two-atom system of uncharged Au and Hg in free space, lowest electronic state found, spin-unrestricted by scalar-relativistic LDA (remark: unlike r2SCAN's) -> difference between the numbers of majority- and minority-spin electrons at 0.45 Å 3
non-polar orthorhombic (Pbcn) HfO2 with uncompensated vacancies on 1.56% of the O sites, stress-free, Hf32O63 cell by r2SCAN+rVV10 -> mean net Bader charge of Hf 2.70 e, mean net Bader charge of O -1.37 e
Ca3Ga5 (space group Cmcm), r2SCAN structure, axes a < b < c by HSE06 -> G/A (ballistic) across (111) 0.311 ×10¹⁵ S/m²
Mo(110) with half a monolayer of O adsorbed at three-fold hollows in a (2×1) pattern, N atom (in C3H3N2; bonded to 2 C, and to 2 Mo of the surface) of reacted imidazole (split into C3H3N2 (on Mo) and H (on Mo)), coverage 0.89 per nm² by RPBE ΔSCF on r2SCAN+rVV10 geometries (remark: its lab check passed, but had no case like this; other products may be lower) -> N 1s core-level binding energy relative to E_F (calibrated against one experimental peak) 399.07 eV
wurtzite GaN with In on 16.7% of the cation sites, (0001) film at +3% biaxial strain, one quasi-random Ga40In8N48 cell, single domain by r2SCAN (remark: not checked against measurements) -> piezoelectric tensor element e33 1.23 C m⁻², piezoelectric tensor element e31 -0.16 C m⁻², piezoelectric tensor element e15 -0.14 C m⁻², clamped-film piezoelectric coefficient e31,f -0.51 C m⁻²
amorphous In-Ga-Zn oxide (In:Ga:Zn = 3:1:2), metal with a share of the trapped electrons at interstitial H (charge -1; with two electrons trapped on metals) by HSE06 ΔSCF on r2SCAN geometries (remark: not checked against measurements; a learned potential made the glass; most sites may ionize in a larger cell; some sites aren't minima in HSE06; some sites include a lasting rearrangement of the glass; most sites are probably less stable than at charge +1) -> 1σ spread of the In 3d core-level binding-energy shift over 28 sites where that atom is In 0.35 eV
OH⁻ attack in aqueous solution that breaks the Si–Si bond of SiH(OH)-Si on a (100)-type edge of a ten-atom silicon cage passivated with hydrogen, 3 further explicit waters, etchant at 1 mol/L, associative path by PBE0-D3(BJ)/SMD//B3LYP-D4 (remark: this method missed its lab check) -> largest free energy barrier at 25 °C measured from the reactants or any preceding minimum 65.8 kJ/mol, log10 of the per-bond transition state theory rate in s⁻¹ at 25 °C in 1 M etchant 1.3
Ni-site Sb in amorphous Zr61Ni39, mean over sites by PBEsol on r2SCAN geometries (remark: not checked against measurements; a learned potential made the glass; some hops differ from the host atom's; only 2 sites gave a value; sites were chosen for an easy hop of the host's atom) -> binding energy of the solute–V_Ni pair at neighbouring sites (positive = bound) 0.06 eV
amorphous gallium zinc oxide (Ga:Zn = 5:1 in atomic ratio) with interstitial oxygen, at a site where it rests at charge 0 as a peroxide ion, with O bonded to Ga at 1.90 Å, Ga at 2.23 Å, Zn at 2.36 Å, and O bonded to Ga at 1.96 Å, Ga at 2.08 Å by r2SCAN (remark: a learned potential made the glass; not checked against measurements, and a related check on crystals missed; the RPA puts such levels lower in energy; one site in one model) -> E_CBM - E(0/-2) 1.58 eV
gaseous CoOCl2⁻, quintet, anion of: dichlorooxocobalt by ωB97X-D3(BJ) -> harmonic frequency 1 of 6 (lowest to highest) 99 cm^-1, harmonic frequency 2 of 6 (lowest to highest) 140 cm^-1, harmonic frequency 3 of 6 (lowest to highest) 162 cm^-1, harmonic frequency 4 of 6 (lowest to highest) 312 cm^-1, harmonic frequency 5 of 6 (lowest to highest) 348 cm^-1, harmonic frequency 6 of 6 (lowest to highest) 891 cm^-1
Al(C2H5)2(acac) adsorbed on Al-terminated θ-CuAl2(001), acac: acetylacetonate by rev-vdW-DF2 -> change in zero-point energy upon adsorption -0.02 eV, Bader net charge Q_ads -1.71 e, work function shift on adsorption at 1 adsorbate per 1.83 nm² -0.17 eV, wavenumber of the stiffest harmonic adsorbate mode 3057 cm^-1
F solute atom at the Σ3 (112) symmetric tilt grain boundary about [1-10] in fcc Cu, one solute atom per 0.63 nm² by PBEsol (remark: only its sign in r2SCAN was checked against measurements) -> Rice-Wang strengthening energy per solute atom (positive = strengthening, negative = embrittling), solute in its most stable site on either fracture surface -2.46 eV